{"compound": "Ti₂NbN₂", "space_group": "No. 139", "method": "DFT (r2SCAN)", "crystallographic density D_x [g/cc]": 6.28, "cohesive energy [eV atom⁻¹]": 6.60, "DOS at the Fermi level [per eV per atom]": 0.67}
{"compound": "UNi4B2", "space_group": "P42/mnm", "method": "DFT (r2SCAN)", "mismatch between the occupied parts of the Ni d band and the palladium d band [eV]": 0.30}
{"compound": "CaMn₃GeO₈", "space_group": "No. 8", "method": "r2SCAN+U", "ΔE_f [eV atom⁻¹]": -2.20}
{"compound": "monoclinic Y2O3", "space_group": "C2/m", "method": "DFT (PBE)", "total magnetic moment per atom [Bohr magnetons per atom]": 0.00}
{"compound": "Cs₂MnSnTe₄", "space_group": "No. 121", "method": "DFT (PBE)", "crystallographic density D_x [g/cc]": 4.84, "energy above the convex hull of competing phases [meV/atom]": 46, "cohesive energy [eV atom⁻¹]": 2.85}
{"compound": "Mg2OsH6", "space_group": "Fm-3m", "method": "DFT (r2SCAN)", "crystallographic density D_x [g/cc]": 5.55, "energy above the convex hull of competing phases [meV/atom]": -122, "cohesive energy [eV atom⁻¹]": 3.24}
{"compound": "MnFeO3", "space_group": "Cc", "method": "r2SCAN+U", "maximum altermagnetic splitting ΔE_max [eV]": 0.18, "average altermagnetic (AM) splitting of opposite-spin bands [eV]": 0.055, "energy gain of the most stable altermagnetic configuration over the lowest non-altermagnetic one [meV per magnetic atom]": 11.3}
{"compound": "LaCrSe₃", "space_group": "No. 63", "method": "DFT (r2SCAN)", "calculated lowest direct bandgap [eV]": 0.49}